First-principles data

Si₃Ge (P-4m2) with a substitutional Al concentration of 7.5×10²⁰/cm³ (2.08% of Si lattice sites), ordered alloy, periodic array of neutral dopants, site beside 2 Si and 2 Ge, at the undoped r2SCAN lattice, site symmetry mm2, no spin-orbit coupling
functional: LAK on r2SCAN geometries
remark: not checked against measurements; another form is close in energy, and other methods may prefer it
Fermi level below the valence band edge (undoped host with as many holes in jellium): 0.278 eV

CH3CH adsorbed on Ru(0001)
functional: RPBE//rev-vdW-DF2
remark: the same calculation in rev-vdW-DF2 missed its lab check
formation energy (against CH4(g) and H2(g)): 1.72 eV

TiCl4 adsorbed on hydroxylated α-Al2O3(0001), with 15.3 bridging OH per nm², coverage 0.73 per nm², intact
functional: HSE06-D3//r2SCAN+rVV10
remark: not checked against measurements
adsorption energy (negative if bound): -1.55 eV

gaseous CoFCl2, name: dichlorofluorocobalt
functional: ωB97M-V//ωB97X-D3(BJ)
Co 3d share of the orbital emptied by vertical ionization: 91 %
Co 4s share of the orbital emptied by vertical ionization: 6 %
root-mean-square radius of the orbital emptied by vertical ionization: 0.8 Å